Simulation summary

- the aqueous reaction H3PO4 + GaCl2(NH2)(H2O) → NH3 + P(O)(OH)2(OGaCl2(H2O)), undissociated molecules at 1 mol/L in pure water, no explicit solvent: DLPNO-CCSD(T)/CBS//B3LYP-D4 plus ωB97M-V/SMD solvation (remark: checked against only a few measurements) ΔG at 25 °C 22.6 kJ mol⁻¹
- LaRh6Ge4 (lanthanum rhodium germanide) in P-6m2, no. 187, r²SCAN geometry: r2SCAN + Boltzmann transport with a constant mean free path (remark: this method missed its lab check; the bands' parts of the mean Hall coefficient nearly cancel, so unequal scattering could change even its sign) ordinary low-field Hall coefficient R_H for B ∥ a at 295 K (negative for electrons) 4.18 ×10⁻¹⁰ m³/C, initial slope dρ_H/dB of the ordinary Hall resistivity at 295 K for B ∥ c (negative if electron-like) -10.2 ×10⁻¹⁰ m³/C, ordinary Hall effect (OHE) coefficient averaged over orientations at 295 K (weak field, negative for electrons) -0.605 ×10⁻¹⁰ m³/C
- dinickel silicide in Pnma, no. 62, 0.2 atomic percent excess silicon: RPBE + dilute-defect thermodynamics (remark: the same calculation in r2SCAN missed its lab check on diffusion in compounds) sum of effective vacancy formation and migration energies for Ni vacancy diffusion along b at 300 °C 0.84 eV, sum of effective vacancy formation and migration energies for Si vacancy diffusion along b at 300 °C 4.26 eV, apparent b-axis diffusion activation energy at 300 °C, Ni antisite–vacancy complex mechanism, formation plus migration 6.58 eV, apparent b-axis diffusion activation energy at 300 °C, Si antisite–vacancy complex mechanism, formation plus migration 0.80 eV, apparent activation energy for b-axis diffusion at 300 °C, Ni interstitial mechanism, formation plus migration 4.02 eV, apparent activation energy for b-axis diffusion at 300 °C, Si interstitial mechanism, formation plus migration 2.97 eV
- hydrogenated amorphous silicon carbonitride (a-SiCN:H, 21 at.% H, Si46N32C26H28 cell), one CH4 molecule: r2SCAN on r2SCAN+rVV10 geometries (remark: not checked against measurements; the glass is a bond-switching model; for the intact gas, which may also react with the glass; in some cells counted from a lower form of the glass) energy of solution at the energetically preferred site (w.r.t. the free gas, negative means bound, median of 5 model cells) -0.02 eV
- wurtzite GaN in P63mc, interstitial Mo, net spin 2 μB at charge +4 and 3 μB at charge +3, in a metastable form at charge +4: HSE06 (remark: such values missed their lab check) relaxation energy in charge state +4, from the equilibrium geometry of charge state +3 0.74 eV, Huang–Rhys factor S for relaxation in charge state +4 from the geometry of charge state +3 21, effective harmonic phonon energy of the q = +4 potential energy curve in the +4/+3 configuration coordinate diagram 30 meV, relaxation energy in charge state +3, from the equilibrium geometry of charge state +4 0.88 eV, Huang–Rhys factor S for relaxation in charge state +3 from the geometry of charge state +4 25, effective harmonic phonon energy of the q = +3 potential energy curve in the +4/+3 configuration coordinate diagram 31 meV
- Al at the (11-24)[1-100] symmetric tilt grain boundary in hcp Ru, solute coverage 1.55 atoms/nm²: RPBE (remark: the same calculation in r2SCAN missed its lab check) segregation energy at the most stable site, relative to the most stable site in bulk Ru (negative = bound) -0.51 eV
- NO on the mixed aluminum/cobalt-terminated CoAl (110) surface: RPBE//rev-vdW-DF2 (remark: the same calculation in rev-vdW-DF2 missed its lab check on binding energies) Gibbs free energy change on adsorption (harmonic) at 200 °C and 10 Pa -0.85 eV, Gibbs free energy change on adsorption (harmonic) at 300 °C and 10 Pa -0.60 eV, Gibbs free energy change on adsorption (harmonic) at 400 °C and 10 Pa -0.36 eV
- periodic bulk crystal of MgO in Fm-3m, etch reaction MgO(s) + 2 HCl(g) + CO(g) → MgCl2(CO)(g) + H2O(g): r2SCAN+rVV10 overall reaction energy, normalised to the number of atoms removed 1.03 eV
- loss of F⁻ from ZnF(OH) on gas-phase electron attachment to leave neutral Zn(OH): r2SCAN-D4//ωB97X-D3(BJ) (remark: not checked against measurements) 0 K thermochemical limit for the reaction 1.92 eV
- gas-phase dissociative ionization e⁻ + GeCl3(StBu) → GeCl3⁺ + StBu + 2 e⁻: r2SCAN-D4//ωB97X-D3(BJ) (remark: not checked against measurements) 0 K thermochemical limit for the reaction 11.52 eV
- α-cristobalite SiO2(101) with 4.9 Q³ silanols/nm², C atom (in C10H10ClHf; bonded to H, 2 C and Hf; one of 10 alike) of the adsorbed product of the step O-H* + HfCp2Cl2 → O-Hf(C5H5)2Cl* + HCl, surface coverage 0.61 nm⁻²: r2SCAN+rVV10 (remark: the product may have lower forms) r(C-H) 1.08 Å, bonded C–C distance 1.42 Å, r(C-Hf) 2.47 Å, vertical distance above the highest heavy atom of the adsorbate-free surface 2.3 Å
- (Sr, Hf)-codoped w-GaN with Sr on 12.5% and Hf on 12.5% of cation sites, fully relaxed, single Ga36Sr6Hf6N48 SQS: LDA (remark: not checked against measurements) electromechanical coupling factor kt² 3.2 %
- the gas-phase reaction Nb(NH2)5 → Nb(NH2)4 + NH2: CCSD(T)//PBE0-D3(BJ) (remark: not checked against measurements) reaction enthalpy for bond cleavage at 298 K 278.2 kJ mol⁻¹
- pristine (100) surface of TiN, MoOCl4 adsorbed on a full inhibitor layer of bis(dimethylamino)dimethylsilane (bound by SiMe2(NMe2)2 → SiC4H12N* + C2H6N*; 1.1 per nm²), less one molecule per cell,, supercell area of 1.78 nm²: rev-vdW-DF2//r2SCAN+rVV10 (remark: not checked against measurements; its electronic state is in doubt) molecular adsorption energy, E(surface + molecule) − E(surface) − E(molecule) -5.45 eV
- surface decomposition of SiClI* to SiI* + Cl* on the Si termination of TiSi2(111) in the C54 phase: harmonic transition-state theory on optB88-vdW//rev-vdW-DF2 (remark: the same calculation in rev-vdW-DF2 missed its lab check on barriers; no saddle was found on the path) log₁₀ of the forward rate constant k_f (s⁻¹) at 200 °C 7.3, log₁₀ of the forward rate constant k_f (s⁻¹) at 300 °C 8.4, log₁₀ of the forward rate constant k_f (s⁻¹) at 400 °C 9.2, 300 °C reverse rate constant per site at unit coverages, log10(k/s⁻¹) 10.1
- YRe4Si2 (yttrium rhenium silicide) in P42/mnm, no. 136, r²SCAN geometry: r2SCAN+SOC resistivity–mean free path product for transport along a, constant-λ approximation 25.2 ×10⁻¹⁶ Ω m², ρλ along the c axis at constant λ 10.9 ×10⁻¹⁶ Ω m², resistivity-mean free path product ρλ in the constant-λ approximation (from the orientationally averaged conductivity) 17.5 ×10⁻¹⁶ Ω m²